Computed values

At the DFT-HSE06 level, Sc3C (R-3m) shows a N(E) within ~0.2 eV of EF of 0.896 states/eV per atom and a ⟨vF⟩ of 2.146 10⁵ m/s. At the DFT-PBEsol level, a slab cut parallel to the (100) plane of Pt4In intermetallic (about 9 Å thick ({310} on the underlying cubic axes), with Ni for the outermost Pt) shows a N(E) within ~0.2 eV of EF of 1.044 states/eV per atom, a DOS spin polarization near EF of -20.10 % and a max. atomic spin moment ms of 0.543 Bohr magnetons. At the SCAN+rVV10 level, a (110) slab of RuIr4 intermetallic (#87) (8.5 Å film) shows a N(E) within ~0.2 eV of EF of 1.132 states/eV per atom. At the DFT-HSE06 level, a (11-20) slab of gold tin antimonide (AuSn2Sb) (#160) (6.2 Å film) (remark: doubtful) shows a N(E) within ~0.2 eV of EF of 0.345 states/eV per atom. According to DFT-r2SCAN, a (11-20) slab of tantalum tungsten nitride (TaWN) (#156) (6.1 Å film) has a N(E) within ~0.2 eV of EF of 0.433 states/eV per atom. At the SOGGA level, a (10-10) slab of PdNi3 intermetallic (#166) (4.4 Å film) shows a N(E) within ~0.2 eV of EF of 1.854 states/eV per atom, a DOS spin polarization near EF of -79.28 % and a max. atomic spin moment ms of 0.846 Bohr magnetons. According to MS-B86bl, a (010) slab of molybdenum cobalt nickel silicide (Mo3CoNi2Si3) (#44) (4.0 Å film) has a N(E) within ~0.2 eV of EF of 0.614 states/eV per atom. At the DFT-r2SCAN level, a (100) slab of BaZn2AlSn intermetallic (#107) (9.2 Å film) shows a N(E) within ~0.2 eV of EF of 0.425 states/eV per atom. According to DFT-HSE06, a (100) slab of Sc5SnBi4 intermetallic (#87) (9.4 Å film) has a N(E) within ~0.2 eV of EF of 0.367 states/eV per atom. According to DFT-HSE06, a (110) slab of NbRh2Al3 intermetallic (#123) (6.2 Å film) has a N(E) within ~0.2 eV of EF of 0.490 states/eV per atom. At the OFR2 level, V2Al3 intermetallic (#83) shows a N(E) within ~0.2 eV of EF of 0.674 states/eV per atom. According to DFT-r2SCAN, Mg6Rh2Pd intermetallic (#164) has a N(E) within ~0.2 eV of EF of 0.261 states/eV per atom. At the DFT-HSE06 level, the (10-10) surface of BaSr (P-3m1) (11.0 Å film) (remark: doubtful) shows a N(E) within ~0.2 eV of EF of 1.318 states/eV per atom. At the DFT-r2SCAN level, vanadium tungsten tantalum carbide (VWTaC3) (#156) shows a N(E) within ~0.2 eV of EF of 0.482 states/eV per atom. At the DFT-r2SCAN level, a Bi3Se2Te2(110) slab (#12) (12.5 Å film) shows a N(E) within ~0.2 eV of EF of 0.311 states/eV per atom. At the r2SCAN+SOC level, PdAu2Zn6 intermetallic (#12) shows a N(E) within ~0.2 eV of EF of 0.194 states/eV per atom.